We ran r2SCAN meta-GGA on B2 P1 Sb1 (R3m, #160) and found that its lowest zone-centre optic mode frequency (negative when imaginary) is 156.9 cm^-1, its directionally averaged lattice thermal conductivity κ$_{L}$ at 300 K is 150.5 W/m·K, its lattice contribution to the thermal conductivity normal to the c axis at 300 K is 165.4 W/m·K, its lattice thermal conductivity parallel to c (300 K) is 120.9 W/m·K and its mean phonon thermal conductivity κ$_{ph}$ at 300 K, excluding phonon-isotope scattering is 183.6 W/m·K.
When Br4 Cd1 I2 In1 Tl1 (C2, #5) is calculated with r2SCAN meta-GGA, the lowest zone-centre optic mode frequency (negative when imaginary) is 26.48 cm^-1, the orientationally averaged electronic relative permittivity ε$_{r}$,∞ is 4.062 and the static refractive index n(0) averaged over directions is 2.016.
When Li1 Pd1 Si1 Y1 (F$\bar{4}$3m, #216) is calculated with SevenNet-0 (machine-learned potential), the lowest zone-centre optic mode frequency (negative when imaginary) is 114.0 cm^-1.
We ran HSE06 hybrid DFT on Al4NP2Sb (P3m1) and found that its lowest zone-centre optic mode frequency (negative when imaginary) is 52.95 cm^-1.